Simulation summary

Within r2SCAN ΔSCF, the vacancy–tellurium complex (V_As–Te_As) in CuAu-type InGaAs2 (In and Ga in alternate (001) planes (the real alloy is mostly random), charge 0, atom: In with 1 Ga at 2.71 Å, 2 As at 2.80 to 2.82 Å, 1 In at 2.94 Å and 1 Te at 3.43 Å, part of the defect) (remark: such values missed their lab check, which had only other elements; one k-point can split like atoms by about 0.3 eV) is found to have an In 3d core-level shift relative to the perfect crystal of -0.19 eV, an initial-state contribution to the In 3d core-level shift relative to the perfect crystal of -0.01 eV and a screening contribution to the In 3d binding-energy shift with respect to the pristine crystal of -0.18 eV.
An In atom (neighbours O at 2.14, 2.15, 2.26 and 2.32 Å; H at 1.73 Å; nearest metal Zn at 3.08 Å; 1.73 Å from the defect) at an O vacancy with one H 2.9 Å away (charge -1; as H on metal; the missing O was bonded to 2 In, 1 Ga and 1 Zn; the metals nearest to the vacant site are Ga at 1.6 Å, In at 1.9 Å, Zn at 2.3 Å, In at 2.3 Å and Zn at 3.0 Å) in amorphous oxide with a metal composition of In:Ga:Zn = 2:1:1 was studied in LAK ΔSCF on r2SCAN geometries (remark: not checked against measurements; a learned potential made the glass; it may ionize in a larger cell; metals trap two of the electrons, and in HSE06 such forms are almost never as stable as charge +1; without the cell's charged background, about 0.2 eV higher per unit of positive charge), where its indium 3d core-level binding energy minus its mean value in the film without defects equals -0.18 eV.
Within LAK ΔSCF on r2SCAN geometries, an In atom (neighbours O at 2.08, 2.14, 2.19, 2.22, 2.22 and 2.23 Å; nearest metal In at 3.15 Å; 2.58 Å from the defect) at interstitial H (charge +1; as a hydroxyl; nearest metals In at 2.6 Å, In at 2.6 Å, In at 2.6 Å, In at 2.8 Å and In at 3.2 Å) in non-crystalline In-Ga oxide of metal composition In:Ga = 3:1 (remark: not checked against measurements; a learned potential made the glass; includes a lasting rearrangement of the glass; without the cell's charged background, about 0.2 eV higher per unit of positive charge) is found to have an indium 3d core-level binding energy minus its mean value in the film without defects of -0.25 eV.
Within r2SCAN ΔSCF on HSE06 geometries, an In atom (bonded to 4 O at 2.11 to 2.21 Å; 2.6 Å from the defect's centre; 0.4 Å into the amorphous Al2O3 from the interface) at an O vacancy with added 2 F (charge 0; 2.3 Å into the amorphous Al2O3 from the interface) in a stack of amorphous Al2O3 on amorphous InGaZnO4 (remark: atoms' shifts narrowly missed their lab check; one small model of the interface) is found to have a defect-induced shift in the In 3d binding energy of the same atom of 0.52 eV.
A metal with a share of the trapped electrons at an O vacancy holding one H (charge -1; with two electrons trapped on metals) in low-density a-InGaZnO4 (ρ = 4.75 g/cm³) was studied in r2SCAN ΔSCF (remark: not checked against measurements; a learned potential made the glass; without the cell's charged background, about 0.2 eV higher per unit of positive charge; most sites may ionize in a larger cell; some sites aren't minima in HSE06; some sites include a lasting rearrangement of the glass; most sites are probably less stable than at charge +1), where its average In 3d binding energy shift for 30 sites occupied by In, with respect to the In average in the defect-free film equals -0.59 eV, its In 3d binding energy minus its mean value in the defect-free film (minimum over 30 In sites) equals -1.32 eV, its highest In 3d core-level shift among 30 In sites, relative to the mean In 3d binding energy of the defect-free film equals 0.12 eV and its mean In 3d core-level binding-energy shift over the 10 sites bonded to 3 O (relative to the In mean in the defect-free film) equals -0.63 eV.
Within r2SCAN ΔSCF, an In atom (with a share of the trapped electrons; neighbours O at 2.13, 2.14, 2.22 and 2.25 Å; H at 2.33 Å; nearest metal Ga at 2.62 Å; 1.63 Å from the defect) at an O vacancy holding one H (charge -1; as H on metal; the missing O was bonded to 2 In and 1 Ga; nearest metals In at 1.6 Å, Ga at 1.8 Å, In at 2.5 Å, Ga at 3.1 Å and Ga at 3.3 Å) in non-crystalline In-Ga oxide of metal composition In:Ga = 1:2 (remark: not checked against measurements; a learned potential made the glass; metals trap two of the electrons, and in HSE06 such forms are almost never as stable as charge +1; without the cell's charged background, about 0.2 eV higher per unit of positive charge) is found to have an indium 3d core-level binding energy minus its mean value in the film without defects of -0.52 eV.
Within LAK ΔSCF on r2SCAN geometries, an In atom (neighbours O at 2.13, 2.14, 2.14, 2.21 and 2.21 Å; H at 1.92 Å; nearest metal Ga at 3.17 Å; 1.92 Å from the defect) at interstitial H (charge -1; as H on metal; nearest metals In at 1.9 Å, In at 1.9 Å, In at 2.8 Å, Ga at 3.0 Å and Ga at 3.1 Å) in amorphous oxide with a metal composition of In:Ga:Zn = 2:3:1 (remark: not checked against measurements; a learned potential made the glass; usually not the lowest form at this charge; includes a lasting rearrangement of the glass; without the cell's charged background, about 0.2 eV higher per unit of positive charge) is found to have an indium 3d core-level binding energy minus its mean value in the film without defects of -0.59 eV.
Within HSE06 ΔSCF on r2SCAN geometries, an In atom (with a share of the trapped electrons; neighbours O at 2.11, 2.12 and 2.23 Å; H at 1.80 Å; nearest metal In at 2.99 Å; 1.53 Å from the defect) at an O vacancy holding one H (charge -1; as H on metal; the missing O was bonded to 4 In; nearest metals In at 1.5 Å, In at 2.1 Å, In at 2.2 Å, In at 2.5 Å and Zn at 3.7 Å) in amorphous In-Ga-Zn oxide (In:Ga:Zn = 5:1:6) (remark: not checked against measurements; a learned potential made the glass; it may ionize in a larger cell; metals trap two of the electrons, and in HSE06 such forms are almost never as stable as charge +1; without the cell's charged background, about 0.2 eV higher per unit of positive charge) is found to have an indium 3d core-level binding energy minus its mean value in the film without defects of -0.62 eV.
Within r2SCAN ΔSCF, an In atom (neighbours O at 2.07, 2.12, 2.19, 2.26, 2.29 and 2.35 Å; nearest metal Zn at 3.17 Å) in amorphous oxide with a metal composition of In:Ga:Zn = 3:1:1 (pristine, quenched model 7) (remark: not checked against measurements; a learned potential made the glass) is found to have an indium 3d core-level binding energy minus its mean value in the film without defects of -0.10 eV.
Within HSE06 ΔSCF on r2SCAN geometries, Re on In's site in zinc-blende InP in F-43m (charge 0, atom: In with 4 P at 2.56 to 2.61 Å, 4.1 Å from the defect) (remark: such values missed their lab check, which had only other elements; one k-point can split like atoms by about 0.3 eV) is found to have an In 3d core-level shift relative to the perfect crystal of -0.11 eV.
Within HSE06 ΔSCF, an In atom (bonded to 6 O at 2.04 to 2.38 Å; 1.5 Å from the defect's centre; 2.3 Å into the amorphous InGa3Zn2O8 from the interface) at a Ga vacancy with added 2 H (charge +2; spin moment 1 μB; 2.3 Å into the amorphous InGa3Zn2O8 from the interface) in a stack of bilayer of a-HfO2 on top of a-InGa3Zn2O8 (remark: atoms' shifts narrowly missed their lab check; one small model of the interface; the mean of any spin-split line; includes a wider rearrangement of the stack; an unsure alignment; atoms move off their sites; the passivant doesn't stay bonded at the defect) is found to have a defect-induced shift in the In 3d binding energy of the same atom of 0.21 eV.
An In atom (neighbours O at 2.07, 2.17, 2.23, 2.41 and 2.45 Å; H at 1.78 Å; nearest metal Zn at 2.98 Å; 1.78 Å from the defect) at interstitial H (charge -1; as H on metal; nearest metals In at 1.8 Å, Zn at 2.7 Å, In at 2.8 Å, Zn at 2.9 Å and Zn at 2.9 Å) in non-crystalline In-Zn oxide of metal composition In:Zn = 1:5 was studied in HSE06 ΔSCF on r2SCAN geometries (remark: not checked against measurements; a learned potential made the glass; usually not the lowest form at this charge; includes a lasting rearrangement of the glass; without the cell's charged background, about 0.2 eV higher per unit of positive charge), where its indium 3d core-level binding energy minus its mean value in the film without defects equals -0.17 eV.
An In atom (with a share of the trapped electrons; neighbours O at 2.21, 2.22, 2.34 and 2.64 Å; nearest metal Ga at 3.09 Å; 1.89 Å from the defect) at an O vacancy (charge 0; the missing O was bonded to 2 In and 1 Zn; nearest metals In at 1.9 Å, Zn at 2.3 Å, Zn at 2.6 Å, In at 2.7 Å and Zn at 3.2 Å) in amorphous In-Ga-Zn oxide (In:Ga:Zn = 2:1:2) was studied in LAK ΔSCF on r2SCAN geometries (remark: not checked against measurements; a learned potential made the glass; it may ionize in a larger cell), where its indium 3d core-level binding energy minus its mean value in the film without defects equals -0.72 eV.
An In atom (bonded to 5 O at 2.12 to 2.31 Å; 2.9 Å from the defect's centre; 3.5 Å into the amorphous In2O3 from the interface) at an O vacancy with 2 N in place of 2 O beside it (charge +6; 0.7 Å into the amorphous In2O3 from the interface) in a stack of bilayer of a-HfO2 on top of a-In2O3 was studied in r2SCAN ΔSCF on HSE06 geometries (remark: atoms' shifts narrowly missed their lab check; one small model of the interface; includes a wider rearrangement of the stack; an unsure alignment; atoms move off their sites; the defect has rebonded away from its first site), where its defect-induced shift in the In 3d binding energy of the same atom equals 1.31 eV.
Within PBEsol ΔSCF on HSE06 geometries, an In atom (bonded to 4 O at 2.10 to 2.12 Å and 1 N at 2.13 Å; bonded to the added N; 0.1 Å into the amorphous InGaZnO4 from the interface) at an O vacancy with added N (charge -1; 1.7 Å into the amorphous SiO2 from the interface) in a stack of amorphous SiO2 on an amorphous InGaZnO4 substrate (structural model 2) (remark: atoms' shifts narrowly missed their lab check; one small model of the interface) is found to have a defect-induced shift in the In 3d binding energy of the same atom of -0.33 eV, an initial-state contribution to the In 3d core-level shift relative to the same atom without the defect of -0.26 eV and a final-state (screening) contribution to the In 3d binding energy shift relative to the same atom in the defect-free structure of -0.07 eV.
An In atom (with a share of the trapped electrons; neighbours O at 2.16, 2.26, 2.27, 2.29 and 2.29 Å; nearest metal Zn at 3.13 Å; 1.96 Å from the defect) at an O vacancy (charge 0; the missing O was bonded to 3 In; nearest metals In at 2.0 Å, In at 2.3 Å, In at 2.6 Å, Zn at 3.2 Å and Zn at 3.3 Å) in amorphous In-Zn oxide (In:Zn = 1:1) was studied in HSE06 ΔSCF on r2SCAN geometries (remark: not checked against measurements; a learned potential made the glass; it may ionize in a larger cell), where its indium 3d core-level binding energy minus its mean value in the film without defects equals -0.73 eV.
An In atom (neighbours O at 2.07, 2.09, 2.09, 2.13 and 2.27 Å; nearest metal Zn at 3.03 Å; 2.8 Å from the defect) at interstitial H (charge +1; as a hydroxyl; nearest metals Zn at 2.4 Å, Zn at 2.5 Å, Zn at 2.7 Å, In at 2.8 Å and Zn at 3.0 Å) in amorphous In-Zn oxide (In:Zn = 1:3) was studied in r2SCAN ΔSCF (remark: not checked against measurements; a learned potential made the glass; without the cell's charged background, about 0.2 eV higher per unit of positive charge), where its indium 3d core-level binding energy minus its mean value in the film without defects equals 0.24 eV.
Within HSE06 ΔSCF on r2SCAN geometries, an In atom (with a share of the trapped electrons; neighbours O at 2.13, 2.13 and 2.18 Å; nearest metal Ga at 2.65 Å; 3.42 Å from the defect) at interstitial H (charge -1; as a hydroxyl; nearest metals Zn at 2.5 Å, Zn at 2.7 Å, Zn at 2.8 Å, Zn at 2.8 Å and Ga at 3.0 Å) in amorphous In-Ga-Zn oxide (In:Ga:Zn = 1:1:4) (remark: not checked against measurements; a learned potential made the glass; metals trap two of the electrons, and in HSE06 such forms are almost never as stable as charge +1; without the cell's charged background, about 0.2 eV higher per unit of positive charge) is found to have an indium 3d core-level binding energy minus its mean value in the film without defects of 0.13 eV.
An In atom (bonded to 4 O at 2.14 to 2.44 Å and 1 Ga at 2.71 Å; 1.9 Å from the defect's centre; 0.3 Å into the amorphous In3GaZn2O8 from the interface) at an O vacancy (charge 0; 1.1 Å into the amorphous In3GaZn2O8 from the interface) in a stack of bilayer of a-Al2O3 on top of a-In3GaZn2O8 was studied in r2SCAN ΔSCF on HSE06 geometries (remark: atoms' shifts narrowly missed their lab check; one small model of the interface; includes a wider rearrangement of the stack; atoms move off their sites), where its defect-induced shift in the In 3d binding energy of the same atom equals -0.37 eV.
Within r2SCAN ΔSCF, a metal with a share of the trapped electrons at an O vacancy (charge 0) in amorphous In-Ga-Zn oxide (In:Ga:Zn = 2:1:3) (remark: not checked against measurements; a learned potential made the glass; some sites may ionize in a larger cell; some sites include a lasting rearrangement of the glass) is found to have an average In 3d binding energy shift for 24 sites occupied by In, with respect to the In average in the defect-free film of -0.41 eV, an In 3d binding energy minus its mean value in the defect-free film (minimum over 24 In sites) of -0.72 eV, a highest In 3d core-level shift among 24 In sites, relative to the mean In 3d binding energy of the defect-free film of -0.01 eV, an In 3d XPS BE shift variability between sites where the probed atom is In (1 SD, n = 24) of 0.22 eV, a mean In 3d core-level binding-energy shift over the 4 sites bonded to 3 O (relative to the In mean in the defect-free film) of -0.36 eV and a mean In 3d core-level binding-energy shift over the 15 sites bonded to 4 O (relative to the In mean in the defect-free film) of -0.39 eV.
An In atom (neighbours O at 2.04, 2.09, 2.18, 2.19 and 2.33 Å; nearest metal Zn at 3.15 Å; 2.38 Å from the defect) at an O vacancy (charge +2; the missing O was bonded to 1 In, 1 Ga and 1 Zn; nearest metals Zn at 2.2 Å, In at 2.4 Å, Ga at 2.7 Å, Ga at 3.2 Å and Ga at 3.8 Å) in amorphous oxide with a metal composition of In:Ga:Zn = 1:4:1 was studied in HSE06 ΔSCF on r2SCAN geometries (remark: not checked against measurements; a learned potential made the glass; without the cell's charged background, about 0.2 eV higher per unit of positive charge), where its indium 3d core-level binding energy minus its mean value in the film without defects equals 0.78 eV.
Within HSE06 ΔSCF on r2SCAN geometries, the nearest metal to an H on metal at interstitial H (charge -1) in non-crystalline In-Ga oxide of metal composition In:Ga = 1:1 (remark: not checked against measurements; a learned potential made the glass; without the cell's charged background, about 0.2 eV higher per unit of positive charge; some sites include a lasting rearrangement of the glass; most sites probably have a lower form) is found to have an In 3d binding energy minus its mean value in the defect-free film (minimum over 12 In sites) of -0.84 eV, a highest In 3d core-level shift among 12 In sites, relative to the mean In 3d binding energy of the defect-free film of 0.34 eV, a chemical shift of the In 3d binding energy with respect to its average in the defect-free film, averaged over the 4 In atoms bound to 4 O and 1 H of -0.12 eV and a chemical shift of the In 3d binding energy with respect to its average in the defect-free film, averaged over the 6 In atoms bound to 5 O and 1 H of -0.50 eV.
Within LAK ΔSCF on r2SCAN geometries, an In atom (neighbours O at 2.01, 2.07, 2.08 and 2.13 Å; nearest metal In at 3.42 Å; 2.41 Å from the defect) at an O vacancy (charge +2; the missing O was bonded to 4 In; nearest metals In at 2.4 Å, In at 2.4 Å, In at 2.6 Å, In at 2.7 Å and In at 3.6 Å) in non-crystalline In-Zn oxide of metal composition In:Zn = 5:1 (remark: not checked against measurements; a learned potential made the glass; without the cell's charged background, about 0.2 eV higher per unit of positive charge) is found to have an indium 3d core-level binding energy minus its mean value in the film without defects of 0.41 eV.
Within HSE06 ΔSCF on r2SCAN geometries, a random atom in amorphous In-Ga oxide (In:Ga = 1:5) (defect-free) (remark: not checked against measurements; a learned potential made the glass) is found to have an In 3d XPS binding-energy shift from the element's mean in the defect-free film (16-site average) of -0.01 eV, an In 3d BE shift vs. the defect-free film's In mean (lowest of 16 sites) of -0.52 eV, an In 3d chemical shift with respect to the average In 3d binding energy in the defect-free film, highest of 16 sites of 0.39 eV, a 1-sigma scatter of the indium 3d core-electron binding energy shift (ΔCEBE) across 16 sites of 0.26 eV, a mean In 3d core-level binding-energy shift over the 5 sites bonded to 5 O (relative to the In mean in the defect-free film) of 0.13 eV and a mean In 3d core-level binding-energy shift over the 11 sites bonded to 6 O (relative to the In mean in the defect-free film) of -0.07 eV.
Within r2SCAN ΔSCF, an In atom (neighbours O at 2.11, 2.12, 2.12 and 2.13 Å; H at 2.05 Å; nearest metal In at 3.27 Å; 2.05 Å from the defect) at interstitial H (charge -1; as H on metal; nearest metals In at 2.0 Å, In at 2.1 Å, In at 2.4 Å, In at 2.8 Å and In at 3.3 Å) in amorphous In2O3 (remark: not checked against measurements; a learned potential made the glass; usually not the lowest form at this charge; without the cell's charged background, about 0.2 eV higher per unit of positive charge) is found to have an indium 3d core-level binding energy minus its mean value in the film without defects of 0.30 eV.
An In atom (with a share of the trapped electrons; neighbours O at 2.15, 2.24 and 2.32 Å; nearest metal Ga at 2.67 Å; 4.01 Å from the defect) at interstitial H (charge -1; as a hydroxyl; nearest metals Ga at 2.4 Å, In at 2.7 Å, Ga at 2.8 Å, Ga at 3.0 Å and Ga at 3.0 Å) in amorphous oxide with a metal composition of In:Ga:Zn = 3:2:1 was studied in r2SCAN ΔSCF (remark: not checked against measurements; a learned potential made the glass; metals trap two of the electrons, and in HSE06 such forms are almost never as stable as charge +1; without the cell's charged background, about 0.2 eV higher per unit of positive charge), where its indium 3d core-level binding energy minus its mean value in the film without defects equals -0.32 eV.
Within r2SCAN ΔSCF, an In atom (neighbours O at 2.06, 2.10, 2.11, 2.17 and 2.19 Å; nearest metal Zn at 3.17 Å; 2.39 Å from the defect) at an O vacancy (charge +2; the missing O was bonded to 2 In and 1 Zn; nearest metals In at 2.4 Å, Zn at 2.6 Å, In at 2.8 Å, In at 3.0 Å and In at 3.1 Å) in non-crystalline In-Zn oxide of metal composition In:Zn = 2:1 (remark: not checked against measurements; a learned potential made the glass; without the cell's charged background, about 0.2 eV higher per unit of positive charge) is found to have an indium 3d core-level binding energy minus its mean value in the film without defects of 0.13 eV.
Within HSE06 ΔSCF on r2SCAN geometries, the oxygen–indium complex (O_N–In_Ga) in wurtzite GaN in P6_3mc (charge +1, atom: In with 3 N at 2.08 to 2.09 Å and 1 O at 2.17 Å, part of the defect) (remark: such values missed their lab check, which had only other elements) is found to have an In 3d core-level shift with respect to In_Ga in the 0 charge state of 0.90 eV.
Within HSE06 ΔSCF on r2SCAN geometries, a metal with a share of the trapped electrons at an O vacancy (charge 0) in amorphous oxide with a metal composition of In:Ga:Zn = 4:1:1 (remark: not checked against measurements; a learned potential made the glass; some sites may ionize in a larger cell; some sites aren't minima in HSE06; some sites include a lasting rearrangement of the glass) is found to have an average In 3d binding energy shift for 36 sites occupied by In, with respect to the In average in the defect-free film of -0.30 eV, an In 3d binding energy minus its mean value in the defect-free film (minimum over 36 In sites) of -0.67 eV, a highest In 3d core-level shift among 36 In sites, relative to the mean In 3d binding energy of the defect-free film of 0.24 eV, an In 3d XPS BE shift variability between sites where the probed atom is In (1 SD, n = 36) of 0.24 eV, a mean In 3d core-level binding-energy shift over the 5 sites bonded to 3 O (relative to the In mean in the defect-free film) of -0.14 eV and a mean In 3d core-level binding-energy shift over the 24 sites bonded to 4 O (relative to the In mean in the defect-free film) of -0.34 eV.
Within r2SCAN ΔSCF on HSE06 geometries, an In atom (bonded to 5 O at 2.03 to 2.15 Å; 2.8 Å from the defect's centre; 4.7 Å into the amorphous InGaZnO4 from the interface) at interstitial H (charge +1; 5.8 Å into the amorphous InGaZnO4 from the interface) in a stack of bilayer of a-HfO2 on top of a-InGaZnO4 (remark: atoms' shifts narrowly missed their lab check; one small model of the interface) is found to have a defect-induced shift in the In 3d binding energy of the same atom of 0.65 eV.
A metal with a share of the trapped electrons at an O vacancy (charge 0) in non-crystalline In-Ga oxide of metal composition In:Ga = 2:1 was studied in r2SCAN ΔSCF (remark: not checked against measurements; a learned potential made the glass; some sites may ionize in a larger cell; some sites aren't minima in HSE06; some sites include a lasting rearrangement of the glass), where its average In 3d binding energy shift for 40 sites occupied by In, with respect to the In average in the defect-free film equals -0.33 eV, its In 3d binding energy minus its mean value in the defect-free film (minimum over 40 In sites) equals -0.84 eV, its highest In 3d core-level shift among 40 In sites, relative to the mean In 3d binding energy of the defect-free film equals 0.08 eV, its In 3d XPS BE shift variability between sites where the probed atom is In (1 SD, n = 40) equals 0.25 eV, its mean In 3d core-level binding-energy shift over the 5 sites bonded to 3 O (relative to the In mean in the defect-free film) equals -0.26 eV and its mean In 3d core-level binding-energy shift over the 16 sites bonded to 4 O (relative to the In mean in the defect-free film) equals -0.36 eV.
Within HSE06 ΔSCF on r2SCAN geometries, a metal with a share of the trapped electrons at an O vacancy holding one H (charge -1; with two electrons trapped on metals) in non-crystalline In-Zn oxide of metal composition In:Zn = 1:2 (remark: not checked against measurements; a learned potential made the glass; without the cell's charged background, about 0.2 eV higher per unit of positive charge; most sites may ionize in a larger cell; some sites include a lasting rearrangement of the glass; most sites are probably less stable than at charge +1) is found to have an average In 3d binding energy shift for 21 sites occupied by In, with respect to the In average in the defect-free film of -0.53 eV, an In 3d binding energy minus its mean value in the defect-free film (minimum over 21 In sites) of -0.89 eV, a highest In 3d core-level shift among 21 In sites, relative to the mean In 3d binding energy of the defect-free film of -0.03 eV, a mean In 3d core-level binding-energy shift over the 6 sites bonded to 3 O (relative to the In mean in the defect-free film) of -0.49 eV, a mean In 3d core-level binding-energy shift over the 10 sites bonded to 4 O (relative to the In mean in the defect-free film) of -0.60 eV and an average Zn 2p binding energy shift for 19 sites occupied by Zn, with respect to the Zn average in the defect-free film of -0.07 eV.